First-principles data

When LiVWS4 (Pmma) is calculated with r2SCAN+rVV10 with independent particles and HSE06's gap, the spread in the absorption edge across light polarizations is 0.68 eV, the ε∞ (IPA) is 11.88 and the abs. coeff. (589 nm) is 16.26 per μm.

We ran r2SCAN meta-GGA on the (111) face of CaCl2 (calcium dichloride) (Fm-3m, cubic) and found that its γ_surf is 0.21 J m⁻².